Computed values

Formula	Case	Method	Remark	Result
gaseous W(CO)4(PH3)	name: tetracarbonyl(phosphine)tungsten	ωB97M-V//ωB97X-D3(BJ)	-	ΔE_relax (cation, neutral geometry → cation geometry) -0.23 eV; energy of the relaxed anion relative to the anion at the neutral geometry -0.17 eV
reaction Rh(CH3C(O)CHC(CH2)O)(acac)2* → Rh(acac)2* + CH3C(O)CHC(CH2)O* on Rh(111) precovered with 15.9 Si per nm²	1.57 nm² cell, acac: acetylacetonate	r2SCAN+rVV10//rev-vdW-DF2	the same calculation in rev-vdW-DF2 missed its lab check on clean surfaces' barriers; the saddle has no imaginary mode on a rigid slab; the saddle is mainly another motion than the bond's breaking; the slab's lower magnetic state isn't used	energy barrier for the surface reaction from the adsorbed initial state 0.09 eV; reverse activation energy relative to the separately adsorbed products 2.69 eV
Ti substituting for Si at the coincidence interface of C54 TiSi2(001) with Si-terminated 3C-SiC(111)	one antisite atom per 0.59 nm², matched at 3:7 surface cells, rotated by 10.7°, SiC strained by 1.6% and 1%, with a the shortest axis and c the longest	r2SCAN	not checked against measurements; an idealized interface, with no sites tried inside the SiC	E_seg,min (from a substitutional site in bulk TiSi₂, negative if bound) -2.12 eV
clean Ge(100)-p(2×2) with buckled dimers	C atom (in C2H6Al; bonded to 3 H and Al; one of 2 alike) of reacted AlMe3 (split into C2H6Al (on Ge) and CH3 (on Ge)), coverage 0.78 per nm²	r2SCAN ΔSCF on r2SCAN+rVV10 geometries	not checked against measurements; other products may be lower	ΔE_B(C 1s) relative to gaseous Me3Al (reference C bound to 3 H and Al) -1.01 eV; initial-state term of the carbon 1s core-level shift (CLS), taking carbon bonded to 3 H and Al in an isolated Al(CH₃)₃ molecule as zero 0.83 eV; final-state (screening) part of the C 1s shift (relative to C bonded to 3 H and Al in gaseous AlMe3) -1.84 eV